First-principles data

When Heusler GaNbRu2 is calculated with DFT-r2SCAN, the calculated density is 10.38 g/cm3, the E_compound − E_competing phases is -202 meV per atom, the cohesion energy is 6.05 eV/atom and the Fermi-level density of states is 0.04 per eV per atom.
When Zr2TcTl [P4/mmm] is calculated with DFT-r2SCAN, the calculated density is 9.91 g/cm3, the E_compound − E_competing phases is -6 meV per atom, the cohesion energy is 5.25 eV/atom and the Fermi-level density of states is 0.35 per eV per atom.
We ran DFT-r2SCAN on PdAsSe [P2_13] and found that its calculated density is 7.46 g/cm3, its E_compound − E_competing phases is -49 meV per atom, its cohesion energy is 3.55 eV/atom and its Fermi-level density of states is 0.52 per eV per atom. In experiments on PdAsSe (kalungaite, Pa-3), the density is 7.59 g/cm³ (calculated from X-ray cell, natural mineral).
We ran r²SCAN+rVV10 on MgCd2ZnTe4 [I-42m] (no spin) and found that its calculated density is 5.25 g/cm3 and its cohesion energy is 2.66 eV/atom.
When Ag5Cd3 [Cmmm] is calculated with r²SCAN+rVV10, the calculated density is 10.13 g/cm3, the E_compound − E_competing phases is 2 meV per atom, the cohesion energy is 2.54 eV/atom and the Fermi-level density of states is 0.27 per eV per atom.
We ran DFT-r2SCAN on GaRhTa [P-62m] and found that its calculated density is 12.87 g/cm3, its E_compound − E_competing phases is 27 meV per atom, its cohesion energy is 5.99 eV/atom and its Fermi-level density of states is 0.49 per eV per atom.
We ran DFT-r2SCAN on monoclinic WZnSr2O6 and found that its calculated density is 6.92 g/cm3, its E_compound − E_competing phases is -5 meV per atom and its cohesion energy is 5.72 eV/atom.
When AgB3O5 [Pna2_1] is calculated with DFT-r2SCAN, the calculated density is 4.39 g/cm3, the E_compound − E_competing phases is 7 meV per atom and the cohesion energy is 6.14 eV/atom.
We ran r²SCAN+U on W16SnSr7O48 [Cm] and found that its calculated density is 7.13 g/cm3 and its E_compound − E_competing phases is 85 meV per atom.
We ran DFT-r2SCAN on V3In12AgO28 [P1] and found that its calculated density is 6.63 g/cm3, its E_compound − E_competing phases is 104 meV per atom and its cohesion energy is 4.63 eV/atom.
We ran DFT-r2SCAN on Rb4B9S9 [P-1] and found that its calculated density is 2.43 g/cm3, its E_compound − E_competing phases is -47 meV per atom and its cohesion energy is 4.76 eV/atom.
When Sn2Cu2Ce [P4/nmm] is calculated with DFT-r2SCAN, the calculated density is 7.93 g/cm3, the E_compound − E_competing phases is -28 meV per atom, the cohesion energy is 4.10 eV/atom and the Fermi-level density of states is 0.46 per eV per atom.